Simulation summary

| Formula | Symmetry | Method | Result |
|---|---|---|---|
| NaCuCl₄ | P2₁/c, monoclinic | r²SCAN+rVV10 | net moment 0.00 μB per atom |
| Y₂PdAl₆Si₄ | R3̄m, rhombohedral | r²SCAN | states at the Fermi level per eV per atom of its element (Y 4d) 0.43; states at the Fermi level per eV per atom of its element (Pd 4d) 0.063; states at the Fermi level per eV per atom of its element (Al 3p) 0.14; states at the Fermi level per eV per atom of its element (Si 3p) 0.12 |
| Y₂RuAu | P4/mmm, tetragonal | r²SCAN | resistivity times mean free path along worst axis 14.8 ×10⁻¹⁶ Ω m² |
| TlZnBr₃ | P1, triclinic | r²SCAN with spin–orbit coupling | valence spin splitting 51 meV; valence spin splitting coefficient α 0.19 eV Å; conduction spin splitting 230 meV |
| C₁₄H₉ClN₂O₂ | P2₁, monoclinic | r²SCAN+rVV10 | gap slope with pressure -43.1 meV/GPa; computed gap slope with log volume 0.49 eV; computed least direct gap slope with log volume 0.41 eV; hydrostatic bulk modulus 11.3 GPa |
| YPtCuSi₂ | I4̄m2, tetragonal | r²SCAN | width of hyperbolic range 0.00 eV; mean interband ε2 from 800 to 2500 nm 24 |
| BaSrNiZn | R3m, rhombohedral | r²SCAN+rVV10 | plasma frequency 2.57 eV; rms Fermi velocity 4.03 ×10⁵ m/s; resistivity times mean free path 32.6 ×10⁻¹⁶ Ω m²; lowest plasma frequency 2.54 eV; highest plasma frequency 2.62 eV; resistivity times mean free path along best axis 32.2 ×10⁻¹⁶ Ω m² |
| YZr2In | Cmcm | r²SCAN | resistivity times mean free path along worst axis 68.8 ×10⁻¹⁶ Ω m² |
| Ag₆Zn₆Bi | Immm, orthorhombic | r²SCAN | nearest neighbours (Zn–Zn) 2.59 Å; nearest neighbours (Ag–Zn) 2.71 Å; nearest neighbours (Ag–Ag) 2.74 Å; nearest neighbours (Ag–Bi) 3.15 Å |
| Pd3VS4 | P-43m | r²SCAN | net moment 0.00 μB per atom |
| Cs₂CdCrBr₆ | I4/mmm, tetragonal | r²SCAN+U+rVV10 | electron mass (in the ab plane) 0.81 m_e; electron mass (along c) 0.30 m_e |
| FrMgBr3 | P63/mmc | r²SCAN+rVV10 | energy above hull 0.0 meV/atom; density 4.95 g/cm³; formation energy with spin-orbit coupling -1.884 eV/atom |
| Ni₂CuB | C2/m, monoclinic | r²SCAN | mean Bader basin volume (Ni) 10.0 Å³; mean Bader basin volume (Cu) 11.4 Å³; mean Bader basin volume (B) 6.6 Å³ |
| AuUI₆ | C2/m, monoclinic | r²SCAN+rVV10 | volume 39.3 Å³ per atom |
| NaVTeO₆ | P3̄1c, trigonal | r²SCAN | mean Bader basin volume (Na) 8.8 Å³; mean Bader basin volume (V) 6.2 Å³; mean Bader basin volume (Te) 8.7 Å³; mean Bader basin volume (O) 15.0 Å³ |
| Ag2BiCl6 | P42/mnm | r²SCAN+rVV10 | sizes of spin moments (with spin-orbit coupling, Ag) 0.22 μB; net spin moment (with spin-orbit coupling) 0.98 μB per formula unit |